Calculated properties

Formula, Case, Functional, Remark, Result
clean amorphous InGaZnO4 surface, "C atom (bonded to H and 2 C; one of 6 alike) of intact adsorbed MgCp2, at a coverage of 0.86/nm²", r2SCAN ΔSCF on r2SCAN+rVV10 geometries, "its lab check passed, but had no case like this; one small patch, and a learned potential made the glass; partly dissociated, with a bond stretched by over 18%; at best metastable, as a reacted form is lower", "C 1s BE (vs. E_vac of the adsorbate-free surface, one-point calibration to experiment) 289.54 eV"
hydroxylated α-Al2O3(1-102) substrate with 4.1 × 10¹⁴ terminal and 4.1 × 10¹⁴ bridging OH groups per cm², "C atom (in C3H9Si; bonded to 3 H and Si; one of 3 alike) of the adsorbed product of the step O-H* + SiMe3(NMe2) → O-SiMe3* + HNMe2, at a coverage of 0.82/nm²", HSE06 ΔSCF on r2SCAN+rVV10 geometries, "its lab check passed, but had no case like this; the product may have lower forms", "C 1s BE (vs. E_vac of the adsorbate-free surface, one-point calibration to experiment) 288.75 eV"
clean (001)-oriented C54 TiSi2 surface, "C atom (bonded to H and 2 C) of intact adsorbed hexafluoroacetylacetone (enol), at a coverage of 0.64/nm²", PBEsol ΔSCF on r2SCAN+rVV10 geometries, "its lab check passed, but had no case like this; the thin slab distorts; the surface is metastable, as it has a lower form", Fermi-referenced C 1s XPS binding energy calibrated to a single measured peak 284.68 eV
α-cristobalite SiO2(101) surface with 4.9 F atoms per nm², "C atom (bonded to H, N and C; one of 2 alike) of intact adsorbed pyridine, at a coverage of 0.61/nm²", HSE06 ΔSCF on r2SCAN+rVV10 geometries, "its lab check passed, but had no case like this", "C 1s BE (vs. E_vac of the adsorbate-free surface, one-point calibration to experiment) 292.49 eV"
surface-hydroxylated m-HfO2(-111) (2.3 OH_t and 2.3 OH_br per nm²), "C atom (in C2H3O2; bonded to 3 H and C) of reacted acetic acid (split into C2H3O2 (on Hf) and H (on O)), at a coverage of 0.76/nm²", PBEsol ΔSCF on r2SCAN+rVV10 geometries, "its lab check passed, but had no case like this; other products may be lower", "C 1s BE (vs. E_vac of the adsorbate-free surface, one-point calibration to experiment) 290.65 eV"
bare RuAl(110), "C atom (bonded to O and Mo, and to 2 Ru of the surface) of intact adsorbed Mo(CO)6, coverage 1.00 per nm²", RPBE ΔSCF on r2SCAN+rVV10 geometries, "its lab check passed, but had no case like this; at best metastable, as a reacted form is lower", Fermi-referenced C 1s XPS binding energy calibrated to a single measured peak 285.41 eV
adsorbate-free Ru(0001), "C atom (in C5H7CuO2; bonded to O and 2 C; one of 2 alike) of the adsorbed product of the step Cu(acac)2 → Cu(acac)* + acac*, at a coverage of 0.99/nm²", RPBE ΔSCF on r2SCAN+rVV10 geometries, "its lab check passed, but had no case like this; the product may have lower forms", Fermi-referenced C 1s XPS binding energy calibrated to a single measured peak 285.61 eV
adsorbate-free Mo(110), "C atom (in CH3; bonded to 3 H, and to 3 Mo of the surface; one of 2 alike) of reacted GaMe3 (split into CH3Ga (on Mo) and 2 × CH3 (on Mo)), at a coverage of 0.89/nm²", r2SCAN ΔSCF on r2SCAN+rVV10 geometries, "its lab check passed, but had no case like this; other products may be lower", Fermi-referenced C 1s XPS binding energy calibrated to a single measured peak 284.12 eV
(2×2)-O_fcc/Ir(111) at θ_O = 0.25, "C atom (in CF; bonded to F, and to O and Ir of the surface) of reacted CF2 (split into CF (on Ir and O) and F (on Ir)), at a coverage of 0.98/nm²", PBEsol ΔSCF on r2SCAN+rVV10 geometries, "its lab check passed, but had no case like this; other products may be lower", Fermi-referenced C 1s XPS binding energy calibrated to a single measured peak 287.23 eV
pristine (010) facet of Pnma NiSi (smallest lattice constant b), "C atom (in C2H5Ga; bonded to 2 H, C and Ga) of reacted GaEt3 (split into C2H5Ga (on Ni) and 2 × C2H5 (on Si)), at a coverage of 0.89/nm²", RPBE ΔSCF on r2SCAN+rVV10 geometries, "its lab check passed, but had no case like this; the thin slab distorts; the surface is metastable, as it has a lower form; other products may be lower", Fermi-referenced C 1s XPS binding energy calibrated to a single measured peak 284.10 eV
"clean, distorted cubic TaN(100) surface", "C atom (in C3H9Si; bonded to 3 H and Si; C-Si 1.92 Å) of reacted SiMe3Cl (split into C3H9Si (on Ta) and Cl (on Ta)), at a coverage of 0.65/nm²", r2SCAN ΔSCF on r2SCAN+rVV10 geometries, "its lab check passed, but had no case like this; the thin slab distorts; the surface is metastable, as it has a lower form; the slab is probably too thin, so it may be 0.4 eV off; other products may be lower", Fermi-referenced C 1s XPS binding energy calibrated to a single measured peak 284.39 eV
β-Si3N4(0001) slab terminated by 6.0 NH2 and 6.0 NH per square nanometer of surface, "C atom (bonded to 2 H, and to N of the surface) of intact adsorbed CH2, at a coverage of 0.67/nm²", PBEsol ΔSCF on r2SCAN+rVV10 geometries, "its lab check passed, but had no case like this; at best metastable, as a reacted form is lower", "C 1s BE (vs. E_vac of the adsorbate-free surface, one-point calibration to experiment) 287.21 eV"